Calculated properties

Within r2SCAN, Tl2SrV2O7 [R32, no. 155] is found to have a calculated lowest direct energy gap with spin–orbit effects of 2.70 eV. Sr2HgO2Br2 [C2/m, no. 12] was studied in r2SCAN, where its calculated lowest direct energy gap with spin–orbit effects equals 4.08 eV. Pb6(BAs4O16)(AsO4) [P-4, no. 81] was studied in r2SCAN, where its calculated lowest direct energy gap with spin–orbit effects equals 3.48 eV. Within r2SCAN, Li4PbSnO6 [C2, no. 5] is found to have a calculated lowest direct energy gap with spin–orbit effects of 2.91 eV. Within r2SCAN+rVV10, Bi(NO3)(SeO3) [C2/c, no. 15] is found to have a calculated lowest direct energy gap with spin–orbit effects of 3.35 eV. BiScS3 [P21/m, no. 11] was studied in r2SCAN+rVV10, where its calculated lowest direct energy gap with spin–orbit effects equals 1.34 eV. Within r2SCAN+rVV10, Rb3TlBi2Se6 [C2/m] is found to have a calculated lowest direct energy gap with spin–orbit effects of 1.29 eV. Within r2SCAN+rVV10, Cs3HgCl5 [I4/mcm, no. 140] is found to have a calculated lowest direct energy gap with spin–orbit effects of 3.09 eV. Within r2SCAN+rVV10, In6ICl5 [C2/m, no. 12] is found to have a calculated lowest direct energy gap with spin–orbit effects of 1.10 eV. Within r2SCAN, NaNpO4 [Cmmm, no. 65] is found to have a calculated lowest direct energy gap with spin–orbit effects of 0.97 eV. Li3RaAs2 [C2/m, no. 12] was studied in r2SCAN, where its calculated lowest direct energy gap with spin–orbit effects equals 0.94 eV. Within r2SCAN+rVV10, K6SnBr8 [R-3, no. 148] is found to have a calculated lowest direct energy gap with spin–orbit effects of 3.69 eV. Within r2SCAN+rVV10, Sb2TeSe2 [Pnma] is found to have a calculated lowest direct energy gap with spin–orbit effects of 0.29 eV. SrBi4Si3O13 [P63, no. 173] was studied in r2SCAN, where its calculated lowest direct energy gap with spin–orbit effects equals 3.58 eV. Within r2SCAN, BiSnO2F [P21/m, no. 11] is found to have a calculated lowest direct energy gap with spin–orbit effects of 2.22 eV. Rb2LiSbF6 [Fm-3m, no. 225] was studied in r2SCAN, where its calculated lowest direct energy gap with spin–orbit effects equals 4.75 eV.